Computed values

With G₀W₀@r²SCAN, we obtain for OsGa₃ (space group P4₂/mnm, #136) (start: r²SCAN) a smallest direct quasiparticle gap from G0W0 on top of r2SCAN of 1.33 eV and a difference between the direct and fundamental band gaps (G0W0 from r2SCAN) of 0.27 eV.